{"compound": "threefold-coordinated Si atom bonded to two Si and one O, close to the interface of HfO2/SiO2 on Si(001)", "system": "0.5 Å into the Si from interface 4, the lower (001) face of Si against SiO2, total charge 0, reaction: Si-H + H2S → Si-SH + H2", "method": "r2SCAN+rVV10", "remark": "one path at one site in one model; the products have a lower arrangement; not checked against measurements", "energy of the final state with respect to the neutral passivated site alone and a free H2S molecule [eV]": -0.33}